Computed values

crystal  symmetry  functional  electron effective mass [electron masses]
Al3 As4 In2 Sb1  R3m  TASK  0.11